crystal; system; method; remark; d(Ta_ads–O_surf), shortest [angstrom]; d(N_ads–Ru_surf), shortest [angstrom]; d(N_ads–H_surf), shortest [angstrom]; percentage elongation of the most stretched Ta-N bond of the adsorbate [%]; net charge of the adsorbed molecule by Bader charge analysis [e]
OH-terminated disordered RuO2 layer on Ru(0001) at 3.8 OH/nm², modelling native ruthenium oxide; pentakis(dimethylamido)tantalum adsorbed, 1.57 nm² cell; r2SCAN+rVV10; one patch of a glass that a learned potential made; 2.10; 2.08; 1.73; 19; 0.55